DFT results

1. reaction Rh(C2H4)2(Cp)* → Rh(cyclo[CCHCHCHCH])(C2H4)2* + H* on Rh(211) precovered with 7.3 CO per nm², supercell area of 1.78 nm²: harmonic transition-state theory on optB88-vdW//rev-vdW-DF2 (remark: the same calculation in rev-vdW-DF2 missed its lab check on clean surfaces' barriers; an adsorbate's ring lies on the surface, and has nearly left its metal; an adsorbed state may be short-lived; may be too fast, as any rise to the separated fragments isn't counted) log10 of the forward rate constant in s⁻¹ at 200 °C 8.6, log10 of the forward rate constant in s⁻¹ at 300 °C 9.5, log10 of the forward rate constant in s⁻¹ at 400 °C 10.1
2. a-InGaZnO (In:Ga:Zn = 1:1:2), O atom (bonded to 2 Ga and 1 Zn; 3.07 Å from the defect) (the higher in coupling of 2 such) at an O vacancy holding one H (charge +1; as H on metal; the missing O was bonded to 2 Ga and 1 Zn; nearest metals Ga at 1.7 Å, Zn at 2.1 Å, Ga at 2.4 Å, Zn at 3.5 Å and Zn at 3.6 Å): HSE06 on r2SCAN geometries (remark: such values missed their lab check; a learned potential made the glass) C_Q(¹⁷O) 5.31 MHz
3. loss of one N atom from adsorbed N2O to the Ir(111) surface, leaving NO* and N*, at a CH2CHCH2 precoverage of 2.9 per nm², supercell area of 1.03 nm²: harmonic transition-state theory on RPBE//rev-vdW-DF2 (remark: the barrier may be far too high, as the path may not begin at the reactant's lowest pose; the reactant is unbound in this method, so this means little) log10 of the forward rate constant in s⁻¹ at 200 °C 3.7, log10 of the forward rate constant in s⁻¹ at 300 °C 5.3, log10 of the forward rate constant in s⁻¹ at 400 °C 6.4
4. O vacancy near the nitrided SiO2/4H-SiC interface (polar faces), 2.1 Å into the amorphous SiO2 from interface 1, the Si face, (0001), of 4H-SiC against nitrided SiO2, total charge 0, reaction: Si-Si + H2O → Si-OH + H-Si: RPBE (remark: one path at one site in one model; not checked against measurements) formation energy of the initial state from the neutral site and gas-phase H2O -0.01 eV, transition-state energy relative to the isolated neutral site and gas-phase H2O 0.77 eV, FS energy referenced to the separated reactants, neutral site and gas-phase H2O -1.50 eV
5. wurtzite gallium nitride (space group P63mc), S(N)-Mn(Ga) associate, total spin moment of 4 μB in the +1 charge state and 5 μB in the 0 charge state, with a metastable structure in the +1 charge state: r²SCAN (remark: such values missed their lab check) 0 K emission peak width (FWHM) for capture of a CBM electron by the +1 charge state 0.44 eV
6. amorphous InGaZnO4 (cooled at 270 K/ps), O atom (bonded to 1 In, 1 Ga and 1 Zn; to 2 In and 1 Ga without the defect; 2.22 Å from the defect) at an O vacancy with one H 4.6 Å away (charge +1; as H on metal; the missing O was bonded to 1 In and 3 Zn; the metals nearest to the vacant site are Zn at 1.9 Å, Zn at 2.3 Å, In at 2.6 Å, Zn at 2.9 Å and Ga at 3.2 Å): r²SCAN (remark: not checked against measurements; a learned potential made the glass; includes a lasting rearrangement of the glass; without the cell's charged background, about 0.2 eV higher per unit of positive charge; with the core hole its sign may differ) O 1s BE shift (initial state only) vs. mean O BE of the defect-free film -0.47 eV, ΔEB(O 1s, initial state) with respect to the same site in the defect-free cell -0.69 eV
7. clean Mo(110), band of the antisymmetric deformation of CH3 bonded to Si (2 modes per cell) at the reacting site before the step Cl* + SiMe3* → SiMe3Cl (earlier: SiMe3Cl dissociates at its bond to Cl), 1.1 nm² surface cell: r2SCAN+rVV10 (remark: such values missed their lab check in r2SCAN+rVV10) ν̃_harm of the band's lowest-wavenumber component 1429 1/cm, harmonic wavenumber of the highest mode in the band 1438 1/cm
8. Si–O bond cleavage by H3PO4 in the low-k organosilicate cluster model Si(CH3)(OH)2-OSiH3 in aqueous solution, associative path, 1 extra explicit water, 1 M etchant: ωB97M-V/C-PCM//B3LYP-D4 (remark: this method missed its lab check) Δ‡G at 25 °C (greatest increase from the reactants or any preceding local minimum) 97.4 kJ/mol, log10 of the per-bond transition state theory rate in s⁻¹ at 25 °C in 1 M etchant -4.3
9. a-Ga-Zn-O (cation ratio Ga:Zn = 1:1), Ga atom (with a share of the trapped electrons; neighbours O at 1.84, 1.97 and 2.02 Å; nearest metal Zn at 2.33 Å; 2.67 Å from the defect) at interstitial H (charge -1; as a hydroxyl; nearest metals Zn at 2.4 Å, Zn at 2.4 Å, Zn at 2.5 Å, Zn at 2.6 Å and Ga at 2.7 Å): HSE06 ΔSCF on r2SCAN geometries (remark: not checked against measurements; a learned potential made the glass; metals trap two of the electrons; includes a lasting rearrangement of the glass; without the cell's charged background, about 0.2 eV higher per unit of positive charge) XPS chemical shift ΔEb of the Ga 2p level relative to its mean in the defect-free film -0.89 eV
10. the reaction Al(N(CH3)2)2(acac)* → Al(N(CH3)2)2* + acac* on Al/Cu-terminated θ-CuAl2(101), acac: acetylacetonate: r2SCAN+rVV10//rev-vdW-DF2 (remark: this method puts whole depositions too far uphill) reaction energy for separately adsorbed reactants and products 0.56 eV
11. tantalum at the coincidence interface of iridium (111) with silicon-terminated 3C-SiC(111), one solute per 0.77 nm² of interface, lattice-matched at 4:3 surface cells with a 30° twist, mismatch strain of 1.9% and 1.9% taken up by SiC: PBEsol (remark: not checked against measurements; an idealized interface, with no sites tried inside the SiC) ΔE_seg for the most stable segregation site, bulk Ir substitutional reference (negative = attractive) -0.28 eV
12. hydroxylated (-111) face of monoclinic-phase ZrO2 bearing 4.5 bridging OH groups per square nanometer, C atom (bonded to H and 2 C; one of 4 alike) of intact adsorbed benzotriazole, adsorbed at an areal density of 0.75/nm²: r2SCAN ΔSCF on r2SCAN+rVV10 geometries (remark: not checked against measurements; at best metastable, as a reacted form is lower; a bond of the surface opens) core-level C 1s binding-energy shift (relative to C bonded to H and 2 C in gaseous benzotriazole, a mean over 4 such atoms) -0.61 eV, initial-state part of the C 1s shift (relative to C bonded to H and 2 C in gaseous benzotriazole, a mean over 4 such atoms) 0.29 eV, final-state (screening) part of the C 1s shift (relative to C bonded to H and 2 C in gaseous benzotriazole, a mean over 4 such atoms) -0.90 eV
13. clean Ta(110), ordered monolayer of the carboxylic acid C12H22O2 (R-COOH → RCOO* + ½ H2, R = undec-10-enyl): BEEF-vdW on rev-vdW-DF2 geometries (remark: this kind of calculation missed its lab check; at one density or more, a carboxylate has bent over, and binds through its carbon too) surface density that minimises the energy per adsorbed molecule (3.72, 4.35 and 5.21 compared) 3.72 molecules/nm²
14. Al(CH3)2Cl adsorbed on Al-terminated RuAl(100) precovered with 1.9 dmbd per nm², 1.61 nm² cell, dmbd: 2,3-dimethylbutadiene: optB88-vdW//rev-vdW-DF2 (remark: the same calculation in rev-vdW-DF2 missed its lab check on clean surfaces) binding energy to the surface (negative if bound) -1.64 eV
15. uncovered GaAs (110) crystal face, etch step SOCl2(g) → Cl (on 1 Ga) + SOCl (on 1 As) (SOCl2 breaking its S-Cl bond), cell area 1.35 nm²: transition-state theory on RPBE//r2SCAN+rVV10 (remark: not checked against measurements; a lower path may exist) log10 of the forward rate per vacant site (s⁻¹) from the gas at a reactant partial pressure of 1 Torr and 600 °C -1.2
16. freestanding 10-cation-layer (010) slab cleaved from bulk C2/m β-Ga2O3, indices referred to a 12.2 × 3.0 × 5.8 Å cell, 2 × (2 N substituting for 3 O) per 69 Å² surface cell on each side: PBEsol on r2SCAN+rVV10 geometries (remark: not checked against measurements; it may have no barrier to the lower form; only metastable) surface energy γ (mean of both faces, relative to the crystal and free NH3 and H2O at 0 K) 2.80 J m⁻², energy relative to the bulk β (C2/m) phase and free NH3 and H2O at 0 K 603.6 meV per cation, total energy change from the clean film per replacement of 3 O by 2 N, with NH3 uptake and H2O release (exothermic if negative) 3.098 eV, absolute vacuum-level difference between the two surfaces 0.03 eV
17. a-In-Zn-O (cation ratio In:Zn = 5:1), Zn atom (bonded to 4 O; to 5 O without the defect; 3.13 Å from the defect) at an O vacancy (charge 0; the missing O was bonded to 4 In; nearest metals In at 1.9 Å, In at 2.3 Å, In at 2.5 Å, In at 2.7 Å and Zn at 3.1 Å): LAK on r2SCAN geometries (remark: such values missed their lab check; a learned potential made the glass; it may ionize in a larger cell) ⁶⁷Zn C_Q 45.9 MHz
18. diffusion of the interstitial C along the coincidence interface of Al3Sc(111) with Ru(0001), commensurate 3:13 supercell, rotated 16.1°, with Ru strained 2.7%/2.7%: r²SCAN (remark: this method missed its lab check; an idealized interface) defect segregation energy, E_seg, from the Al3Sc bulk to the boundary (negative for attraction) -0.53 eV
19. cubic Y2O3 (space group Ia-3), Ca on Y's site next to Si on Y's site, charge +1, C1 symmetry, local vibrational mode: the 4th highest of 4, mainly a stretch of O-Si: r²SCAN kinetic energy distribution (KED) fraction for the more strongly contributing of 2 O atoms located 1.69 Å from the defect Si 0.45, modal KE fraction (O neighbour, 1.67 Å from defect Si) 0.21, modal KE fraction (O neighbour, 1.68 Å from defect Si) 0.11, kinetic energy distribution (KED) fraction for the more weakly contributing of 2 O atoms located 1.69 Å from the defect Si 0.10, fractional contribution of the defect's silicon atom to the kinetic energy of the mode 0.10
20. clean Ru(0001), gain peak (mostly the scissor of CH2 bonded to C and two Ru) in the infrared difference spectrum (after less before, reacting groups only, field normal to the surface, 20 cm-1 line width) of the step Et* → CH2=CH2* + H* (earlier: Et is adsorbed alone), 1.0 nm² surface cell: r2SCAN+rVV10 (remark: such values missed their lab check in r2SCAN+rVV10; the product may have lower forms) harmonic wavenumber 1433 1/cm
21. Si40O40N18C10H14 model of amorphous SiOCN with 11 at.% hydrogen, reaction Si-C + HBr → Si-Br + H-C of one molecule with one Si-C bond, site selected as typical, Si–C distance 1.84 Å, first shell of 1 O and 3 C for the attacked Si, 2 H and 2 Si for the leaving C, Si–C–neighbor angles 105°, 109°, 114°: r2SCAN+rVV10 (remark: the glass is a bond-switching model; the highest of 2 saddles; a higher saddle may lie on the way) zero-point correction to ETS, with the free gas and the empty glass as reference 0.12 eV
22. magnesium oxide (space group Fm-3m), Pd(Mg) center, M_tot = 2 μ_B at q = 0, M_tot = 1 μ_B at q = -1: r²SCAN (remark: such values missed their lab check) Franck–Condon relaxation energy in charge state 0 after a vertical transition from charge state -1 1.28 eV, Huang–Rhys S of the final charge state 0 after a vertical transition at the geometry of charge state -1 20, effective phonon energy at charge 0, 0/-1 configuration coordinate 58 meV, Franck–Condon relaxation energy in charge state -1 after a vertical transition from charge state 0 1.31 eV, Huang–Rhys S of the final charge state -1 after a vertical transition at the geometry of charge state 0 20, effective phonon energy at charge -1, 0/-1 configuration coordinate 58 meV
23. aqueous cleavage of the Ge-O bond of Ge(GeH3)(OH)2-OGeH3 (a cluster model of germanium's native oxide) by water, model with 3 extra explicit waters, reacting associatively in pure water: ωB97M-V/C-PCM//B3LYP-D4 (remark: this method missed its lab check; the change with temperature is unreliable) lg(k/s⁻¹) per bond from Eyring theory in pure H2O at 80 °C -1.6, lg(k/s⁻¹) per bond from Eyring theory in pure H2O at 160 °C -0.8
24. diamond(001)-2×1, otherwise covered with H, reaction H(g) + SiH2Cl* → SiH2* + HCl(g) (abstraction by a radical) at a surface C atom, neighbouring C site occupied by H, cell area 1.01 nm²: r2SCAN+rVV10 (remark: not checked against measurements) E_ads before reaction (negative = bound) -0.10 eV, reaction energy from separated reactants to separated products 0.26 eV, reaction energy excluding product desorption (separated reactants to adsorbed products) 0.10 eV, ΔE_des of the gaseous product 0.15 eV